DFT results

Formula	Space group	Case	Method	Remark	Result
rocksalt magnesia	-	neutral interstitial F (Fᵢ), 54-atom supercell	AM05	-	net μ_spin per cell 1 μB; max. atomic spin moment m_s 0.598 μB
orthorhombic Ba₂CoO₄	Pnma	neutral O interstitial (Oᵢ), 28-atom supercell	PBE+U	not the ground state	net μ_spin per cell 18 μB; max. atomic spin moment m_s 3.160 μB
monoclinic ordered Mg₀.₂₅Zn₀.₇₅O	Pm	Cu replacing Zn (Cu_Zn) (site 2 of 6), 1 of 12 replaced	PBEsol	-	net μ_spin per cell 0.999 μB; max. atomic spin moment m_s 0.558 μB
Ba3CaRu2O9	P63/mmc	neutral Ru vacancy, 30-atom cell	r2SCAN	doubtful	net μ_spin per cell 8 μB